Formula & Space group & Case & Method & Result \\
\hline
Ta$_2$As$_3$P & Cm, no. 8 & (010) surface plane, 10.0 Å film & HSEsol & theoretical band gap 0.00 eV \\
Pb3SSeTe & P3m1, no. 156 & (11-20) face, t_film = 4.4 Å & DFT-r2SCAN & electron affinity 3.22 eV \\